First-principles data

Task: estimate the rev-vdW-DF2 result for the H-transfer step from adsorbed CHCHCCHO to the Cu(111) surface, CHCHCCHO* → CHCHCCO* + H* (remark: not checked against measurements).
Answer: reaction energy for separately adsorbed reactants and products 0.37 eV

Q: What does r2SCAN+rVV10 with HSE06 band edges + a polaron self-interaction correction give for the As_N defect in h-boron nitride (remark: may be too deep; the host's gap may be too narrow)?
A: The (0/+) thermodynamic transition level above the valence band edge is 0.81 eV and the (0/+) thermodynamic transition level below the conduction band edge is 4.71 eV.

Q: What does PBEsol ΔSCF on r2SCAN+rVV10 geometries give for a surface Ti atom (bonded to 5 N, and to F of the adsorbate; level with the adsorbate-free surface's top heavy atom; one of 4 alike) beside the adsorbed product of the step MoF6 → MoF5* + F* on clean (100)-oriented TiN surface (adsorbed at a surface density of 0.86 × 10¹⁴ per cm²) (remark: its lab check passed, but had no case like this; the program warned about the relaxation's electronic state; may be in another magnetic state; its calibration, in a metal, may not carry over; the product may have lower forms; may include a change of magnetic state)?
A: The binding energy of the Ti 2p3/2 photoemission line (zero at the Fermi level, calibrated using one measured line) is 454.66 eV.

Task: estimate the ωB97M-V/SMD//B3LYP-D4 result for the aqueous cleavage of the Zn-O bond of Zn(OH)(H2O)2-OZn(OH)(H2O)2 (a cluster model of an oxide of In, Ga, Zn or Sn, such as IGZO or ITO) by HF2⁻ with NH4⁺ (via initial addition of the incoming ligand to the metal, 1 M etchant as a preformed complex, 3 added explicit waters) (remark: this method missed its lab check; the metal has fewer neighbors than in many solids, so may react far more easily than its film; the metal may hold too few waters; ωB97M-V's barriers on metals are below measured ones; forms with a further bridge, which can be much lower, were left out).
Answer: gas-phase ΔEel part of the activation Gibbs energy at 25 °C 33.6 kJ mol⁻¹, ΔΔG‡_solv (continuum model, 25 °C) 2.6 kJ mol⁻¹, ΔZPE term of the free-energy barrier ΔG‡ at 25 °C -0.9 kJ mol⁻¹, ΔH_therm contribution to ΔG‡(25 °C) -2.5 kJ mol⁻¹ and entropic component of the activation free energy (−TΔS, 25 °C) 5.2 kJ mol⁻¹

Q: What does transition-state theory on ωB97M(2)//PBE0-D3(BJ) give for the gas-phase reaction AsEt3 + NH3 → AsEt2(NH2) + C2H6 (remark: not checked against measurements; the barrier from the reactants' complex may be much higher)?
A: The log10 of the rate per molecule in s⁻¹ at a co-reactant partial pressure of 100 Pa and 200 °C is -27.1, the log10 of the rate per molecule in s⁻¹ at a co-reactant partial pressure of 100 Pa and 300 °C is -21.9 and the log10 of the rate per molecule in s⁻¹ at a co-reactant partial pressure of 100 Pa and 400 °C is -18.2.

Q: What does r²SCAN give for an In atom (bonded to 6 O; 3.24 Å from the defect) at interstitial H (charge -1; as H on metal; nearest metals Zn at 1.7 Å, Zn at 1.7 Å, In at 3.0 Å, In at 3.2 Å and Ga at 3.3 Å) in a-InGaZnO (In:Ga:Zn = 3:1:2) (remark: not checked against measurements; a learned potential made the glass; the structure isn't a minimum in HSE06; usually not the lowest form at this charge; includes a lasting rearrangement of the glass; without the cell's charged background, about 0.2 eV higher per unit of positive charge; with the core hole its sign may differ)?
A: The initial-state In 1s core-level binding energy shift relative to the In average in the defect-free film is 0.18 eV and the In 1s BE shift (initial state only, same atom, defective minus pristine) is 0.08 eV.

Task: estimate the GGA-PBEsol result for polar orthorhombic (Pca21) ZrO2 with Y on 12.5% of the cation sites and compensating vacancies on 3.12% of the O sites, with the dopants clustered on neighbouring sites (stress-free, Zr28Y4O62 cell, single domain, axis 1 the long one and 3 along the polarization as counted from fluorite) (remark: not checked against measurements; the polar phase is strongly distorted).
Answer: stiffness matrix element C44 65 GPa, stiffness matrix element C55 59 GPa and stiffness matrix element C66 86 GPa

Task: estimate the LAK on r2SCAN geometries result for an In atom (with a share of the trapped electrons; neighbours O at 2.04, 2.17, 2.28 and 2.33 Å; nearest metal In at 2.77 Å; 4.16 Å from the defect) at interstitial H (charge -1; as a hydroxyl; nearest metals Ga at 2.5 Å, Zn at 2.7 Å, In at 2.8 Å, Ga at 3.4 Å and Zn at 3.6 Å) in a-InGaZnO (In:Ga:Zn = 1:1:4) (remark: such values missed their lab check, which had only other elements; a learned potential made the glass; metals trap two of the electrons, and in HSE06 such forms are almost never as stable as charge +1; includes a lasting rearrangement of the glass).
Answer: ¹¹⁵In quadrupolar coupling constant C_Q -313 MHz and quadrupole asymmetry parameter η 0.20

Task: estimate the r²SCAN result for a freestanding [0001]-oriented nanowire, 0.64 nm in diameter, of elemental ruthenium (Ru) (P6₃/mmc, #194) (10 atoms per unit cell) (remark: not checked against measurements; magnetic here, unlike the bulk, perhaps spuriously).
Answer: excess energy with respect to bulk at 0 K 1.843 eV per atom and excess energy normalized by the nominal surface area at 0 K 3.47 J/m²

Q: What does ωB97X-D3(BJ) give for gaseous NbF5(NH3)⁺ (doublet, in loosely held pieces, cation of: amminepentafluoroniobium)?
A: The minimum Nb-F distance is 1.821 Å and the distance between the niobium and nitrogen atoms is 4.542 Å.

Q: What does transition-state theory on ωB97M-V//r2SCAN+rVV10 give for the reaction C4H9O2* + H2O → C4H10O2 + OH* at a full inhibitor layer of butanal (bound by butanal + H* → C4H9O*; 3.0 per nm²) on hydroxylated monoclinic ZrO₂(1̄11) with 4.5 bridging OH nm⁻² (1.33 nm² supercell, gas pressure 10 Pa) (remark: r2SCAN+rVV10 missed its lab check on layers' densities and losses; a higher saddle may lie on the way)?
A: The base-10 logarithm of the per-site net rate in s⁻¹ at 150 °C, assuming no competing reactions is -13.7, the base-10 logarithm of the per-site net rate in s⁻¹ at 250 °C, assuming no competing reactions is -7.9, the base-10 logarithm of the per-site net rate in s⁻¹ at 350 °C, assuming no competing reactions is -5.4 and the base-10 logarithm of the per-site net rate in s⁻¹ at 450 °C, assuming no competing reactions is -3.7.

Task: estimate the r2SCAN+rVV10 result for the reaction Si-Si + H2O → Si-OH + H-Si of one molecule with one Si-Si bond in hydrogenated amorphous SiC with 42 atomic percent hydrogen (simulated as Si₄₀C₄₄H₆₀) (at one 2.41 Å bond picked as typical, with the attacked Si bonded to 3 C and 1 Si, and the leaving Si to 3 C and 1 Si at angles of 100°, 104° and 118° to the bond, in the product) (remark: the glass is a bond-switching model).
Answer: distance between the attacked and leaving Si atoms 3.32 Å, separation between the Si under attack and the incoming molecule's O 1.68 Å, d(O_molecule–H_transferred) 3.66 Å and distance between the leaving-group silicon and the transferring hydrogen 1.48 Å